First-principles data

* InSnO₂ (space group I4mm): r2SCAN meta-GGA energy of formation -1.20 eV per atom
* MgRh2TiO6 (space group R3): r²SCAN+U energy of formation -2.08 eV per atom
* BaNi3Ge2 (space group P63/mmc): r2SCAN meta-GGA energy of formation -0.41 eV per atom
* BiPtSe (space group P2₁3): r²SCAN+rVV10 energy of formation -0.39 eV per atom
* Tm₃Pt₄ (space group R-3): r2SCAN meta-GGA energy of formation -1.38 eV per atom
* BiZnAlS₄ (space group P4/nnc): r²SCAN+rVV10 energy of formation -0.78 eV per atom
* NaAlSi₃As₂ (space group R3m): r2SCAN meta-GGA energy of formation -0.30 eV per atom
* BiHf4S3 (space group P-6m2): r2SCAN meta-GGA energy of formation -1.22 eV per atom
* Bi₄Sc₂In₆Ga₄O₂₁ (space group Cm): r2SCAN meta-GGA energy of formation -1.93 eV per atom
* Cs₃AuBr (space group Ama2): rev-vdW-DF2 energy of formation -0.84 eV per atom
* ScHfPS2 (space group P3m1): r2SCAN meta-GGA energy of formation -1.72 eV per atom
* (As₂)(S₆)₂(As₄O₆)₂ (space group R-3m): HSE06+D3 energy of formation -0.59 eV per atom